First-principles data

Q: What does HSE06@PBE give for a sheet of CdGeBr6 (space group R3) (N = 3 layers) (remark: doubtful)?
A: The ionization energy is 7.68 eV.

Task: estimate the DFT-LDA result for a sheet of Sn3Ge5S3Se5 (space group Pm) (1 layer) (remark: doubtful).
Answer: ionization energy 4.95 eV

Task: estimate the HSEsol result for the (11-20) ordered Sc0.5In0.25Al0.25N surface (space group P3m1) (5.2 Å slab).
Answer: ionization energy 5.11 eV

Task: estimate the DFT (PBEsol) result for a neutral vacant Zr site (Va_Zr) in a sheet of ZrS2 (supercell size: 36 atoms) (remark: doubtful).
Answer: ionization energy 6.40 eV

Q: What does DFT (PBEsol) give for a (110) film of HgS (about 12 Å thick, with Se for the outermost S)?
A: The ionization energy is 5.25 eV.

Task: estimate the HSE06@PBE result for the (11-20) surface of NaTaN2 (space group R-3m) (7.8 Å film).
Answer: ionization energy 4.40 eV

Task: estimate the DFT (PBE) result for the (010) Al2GaP2As surface (space group Imm2) (11.7 Å slab).
Answer: ionization energy 5.37 eV

Task: estimate the r2SCAN meta-GGA result for the (110) zinc-blende HfC surface (7.1 Å slab).
Answer: ionization energy 3.42 eV

Q: What does rev-vdW-DF2 give for a sheet of 3R-MoSe2 (number of layers: 1)?
A: The ionization energy is 5.54 eV.

Q: What does DFT-LDA give for a sheet of ZrSnS4 (space group P2/m) (N = 3 layers)?
A: The ionization energy is 6.73 eV.

Q: What does DFT (PBEsol) give for the (010) TlBiCl4 surface (space group Cmmm) (5.1 Å slab)?
A: The ionization energy is 6.56 eV.

Q: What does r2SCAN meta-GGA give for the (11-20) surface of CuPt-ordered In2AsSb (space group R3m) (8.9 Å film)?
A: The ionization energy is 4.95 eV.